one substitutional iodine atom on the molybdenum sublattice 4.6 Å beneath the Mo/Si-terminated (110) facet of tetragonal-phase MoSi$_2$; r²SCAN+rVV10 on rescaled rev-vdW-DF2 geometries (remark: the same calculation in rev-vdW-DF2 missed its lab check on pure metals); incorporation energy of I in place of Mo (I supplied by gaseous HI minus ½ H$_2$, displaced atom going to crystalline Mo): 8.87 eV
S substituting for one Co atom 4.0 Å beneath the (0001) surface of ferromagnetic Co; BEEF-vdW on rescaled rev-vdW-DF2 geometries (remark: the same calculation in rev-vdW-DF2 missed its lab check on pure metals); substitution energy with S referenced to gas-phase H$_2$S minus H$_2$ and Co to ferromagnetic bulk Co: 0.81 eV
one indium atom incorporated on the ruthenium sublattice of RuAl at 4.3 Å below the aluminum-terminated (100) face; BEEF-vdW on rescaled rev-vdW-DF2 geometries (remark: the same calculation in rev-vdW-DF2 missed its lab check on pure metals); substitution energy of In for Ru (In referenced to gas-phase InH$_3$ minus 3/2 H$_2$, Ru to solid Ru): -0.76 eV
substitutional Ir at the Ni site 1.7 Å below the Ni/Si-terminated NiSi(111) surface, c > a > b cell setting; RPBE on rescaled rev-vdW-DF2 geometries (remark: the same calculation in rev-vdW-DF2 missed its lab check on pure metals); E$_{sub}$ (Ir from Ir(s), Ni to FM Ni(s)): -0.50 eV; energy of the impurity at this site relative to the same kind of site 4.0 Å deep (negative means more stable here): -0.10 eV